Simulation summary

[PBEsol] Co2NiCu2 (C2/m): formation energy = 0.10 eV per atom
[SevenNet-0 (machine-learned potential)] Ni2AgCu2Al5 (C2/m): formation energy = -0.39 eV per atom
[LDA] Cu1 Fe2 Zr3 (No. 65) (remark: doubtful: it includes the strain energy of another functional's geometry): formation energy = -0.22 eV per atom
[HSE06+D3(BJ)] C2 N2 Se2 Zn1 (No. 14) (remark: doubtful: it includes the strain energy of another functional's geometry): formation energy = 0.28 eV per atom
[RPA@r2SCAN] Au3Cu (Pm-3m): formation energy = -0.04 eV per atom; vs experiment: Au3Cu (phase not stated): formation enthalpy -16.1 kJ/mol (298 K)
[vdW-DF2] B2 Cu3 Y1 (No. 191): formation energy = 0.14 eV per atom
[PBEsol] V2Se3 (R-3c): formation energy = -0.70 eV per atom
[RPA@r2SCAN] Cs1 F2 I1 (No. 166): formation energy = -2.01 eV per atom
[PBEsol+D3] perovskite KMgF3 (Pm-3m): formation energy = -3.62 eV per atom
[PBEsol] Ag2 Ge1 S3 (No. 9): formation energy = -0.23 eV per atom; vs experiment: Ag2 Ge1 S3 (Cmc21): formation enthalpy -198 kJ/mol (298 K, EMF)
[r2SCAN] Cu3 Mg1 Ni3 Sc5 (No. 44): formation energy = -0.34 eV per atom
[r2SCAN] Ge4 Ni1 Pd3 (No. 6): formation energy = -0.37 eV per atom
[optB88-vdW] S2 Se4 Ta2 Zr1 (No. 156) (remark: doubtful: it includes the strain energy of another functional's geometry): formation energy = -1.12 eV per atom
[r2SCAN+D3(BJ)+SOC] Al5 Au1 Mo1 Nb1 (No. 25): formation energy = -0.41 eV per atom
[PBEsol] Cu3SF8 (C222): formation energy = -1.22 eV per atom
[LDA] C2 Si2 U3 (No. 139): formation energy = -0.17 eV per atom
[PBEsol] Ge2 Hg2 Se1 Te1 (No. 11): formation energy = -0.07 eV per atom
[PBEsol] Hg2 Mg1 Se1 Te3 Zn1 (No. 38): formation energy = -0.42 eV per atom
[PET-OMAD-S+D3(BJ) (machine-learned potential)] CaAgAuGeS4 (C2): formation energy = -0.75 eV per atom
[PBEsol] Ag1 In2 Ni1 (No. 11): formation energy = -0.01 eV per atom
[rVV10] C₂H₈ClNOPb (No. 2): formation energy = -0.15 eV per atom
[r2SCAN+D3(BJ)-ATM] C6 Cl2 P2 S4 (No. 14) (remark: doubtful: it includes the strain energy of another functional's geometry): formation energy = 0.09 eV per atom
[PBEsol] Sn2SSe (P-4m2): formation energy = -0.13 eV per atom
[vdW-DF2] As2 Bi6 Sb1 Sn3 (No. 12): formation energy = 0.13 eV per atom